DFT results

Within r2SCAN, triclinic BaBi$_6$O$_{20}$P$_4$ in P$\bar{1}$, No. 2 is found to have an elastic constant (C24) of -3.1 GPa, an elastic constant (C25) of 2.3 GPa, an elastic constant (C26) of -3.0 GPa, an elastic constant (C34) of -2.1 GPa, an elastic constant (C35) of -4.2 GPa and an elastic constant (C36) of 7.6 GPa.
Ba4SiI3 in P2/c was studied in r2SCAN+rVV10, where its resistivity times mean free path along worst axis equals 49.3 ×10⁻¹⁶ Ω m².